Computed values

bare Ru(0001) slab, Si atom (bonded to H and 3 Cl) of intact adsorbed SiHCl3, coverage = 0.99/nm2 / PBEsol ΔSCF on r²SCAN+rVV10 geometries (remark: its lab check passed, but had no case like this; at best metastable, as a reacted form is lower) / Si 2p3/2 core-level binding energy relative to EF (calibrated against one experimental peak): 102.74 eV
p(2×2) asymmetric-dimer reconstruction of clean Si(100), surface Si atom (bonded to 3 Si, and to In of the adsorbate; 0.1 Å below the adsorbate-free surface's top heavy atom) beside intact adsorbed InMe3, coverage = 0.85/nm2 / HSE06 ΔSCF on r²SCAN+rVV10 geometries (remark: its lab check passed, but had no case like this; at best metastable, as a reacted form is lower) / silicon 2p3/2 ionisation energy referred to the adsorbate-free surface's vacuum level after calibration against a single measured line: 103.73 eV / EB(Si 2p3/2) − EB(substrate Si 2p3/2): -0.57 eV